Computed values

rSCAN gives B2 CuPd [Pm-3m] a mean carrier speed at the Fermi energy of 4.372 10⁵ m/s.